Calculated properties

According to r2SCAN, the S_As defect in zinc-blende AlAs (space group F4̄3m) (net charge +1 e) has a q_Bader(Al) averaged over 4 atoms 2.5 Å from the defect center of 2.02 e and a q_Bader(As) averaged over 11 atoms 4.0 Å from the defect center of -1.99 e. At the r2SCAN on r2SCAN+rVV10 geometries level, a surface Al atom (bonded to 3 O, and to N of the adsorbate; 0.4 Å above the adsorbate-free surface's top heavy atom; one of 3 alike) beside intact adsorbed Al(NMe2)3 on pristine (0001) facet of α-phase Al₂O₃ (coverage = 0.73/nm2) (remark: partly dissociated, with a bond stretched by over 18%) shows a Bader charge on Al in the ground state of 2.46 e and a Bader charge of Al with the core hole (hole charge included) of 2.89 e.